Calculations on C-site N impurity at the basal 90° Shockley partial dislocation with Si core in CSi (P6₃mc) (4H polytype, Burgers vector 1/3⟨1-100⟩, line along ⟨11-20⟩, glide plane (0001), core structure: glide set, with the double-period reconstruction, one defect per 12.3 Å of line) with DFT (r2SCAN) (remark: this method missed its lab check in Si) yield a defect–dislocation interaction energy at defect charge q = +1, with attraction counted as positive of 0.36 eV.
Calculations on the Si vacancy at the Frank partial of interstitial type in Si (Fd-3m) (Burgers vector 1/3⟨111⟩, line along ⟨110⟩, fault plane (111), core structure: 5/7 ring, with every atom fourfold, one defect per 15.4 Å of line) with HSE06 on r²SCAN geometries (remark: the same calculation in r2SCAN missed its lab check) yield a defect–dislocation interaction energy at defect charge q = 0, with attraction counted as positive of 2.70 eV and a defect–dislocation interaction energy at defect charge q = +1, with attraction counted as positive of 2.94 eV.